1. cubic K3AsS4 (potassium tetrathioarsenate) (I-43m): DFT (PBEsol) lowest optical phonon at the zone centre (negative if imaginary) 64.97 cm⁻¹, mean electronic relative permittivity 3.975, long-wavelength refractive index (mean over directions) 1.994, birefringence (extraordinary less ordinary index) 0.000
2. rhombohedral AgRb2Fr3SbP (R3m): DFT (r2SCAN) hole mass (harmonic mean over directions) 1.065 m_e